| formula | system | functional | remark | reaction barrier measured from the molecule's most stable state beside the bond [eV] |
|---|---|---|---|---|
| amorphous SiO2 of low density | reaction Si-O + NH3 → Si-NH2 + H-O of one molecule with one Si-O bond, at one 1.63 Å bond picked as typical, with the attacked Si bonded to 4 O, and the leaving O to 2 Si at an angle of 127° to the bond | rev-vdW-DF2 on r2SCAN+rVV10 geometries | barely checked against measurements; the glass is a bond-switching model; other bonds change too; probably about 0.2 eV too low, to judge by coupled cluster on molecules; includes the molecule's move from another atom, where it may react more easily | 2.46 |